Computed values

alpha-Al2O3 in R-3c, silicon–carbon complex (Si_Al–C_Al), charge -1, spin 1/2, about C1 symmetry, nucleus: O with 1 C at 1.41 Å and 2 Al at 1.83 to 2.10 Å, 1.41 Å from the atom with the most spin; PBEsol on HSE06 geometries; isotropic part of the ¹⁷O hyperfine tensor: -13.2 MHz; anisotropic part b of the ¹⁷O hyperfine interaction (A∥ = a_iso + 2b): -14.2 MHz; ¹⁷O nuclear quadrupole coupling e²Qq/h: -7.67 MHz; local spin population from Voronoi analysis: 0.080 electrons
monoclinic HfO2 in P21/c, Ca on Hf's site next to S on O's site, charge -1, spin 1/2, on the O site with 3 Hf at a mean 2.08 Å, about C1 symmetry, nucleus: O with 3 Hf at 2.08 to 2.15 Å, 2.57 Å from the atom with the most spin; r2SCAN on HSE06 geometries (remark: this charge is never the stable one; in a test radical the isotropic part was over 25% off the all-electron value); isotropic part of the ¹⁷O hyperfine tensor: -8.59 MHz; anisotropic part b of the ¹⁷O hyperfine interaction (A∥ = a_iso + 2b): -5.66 MHz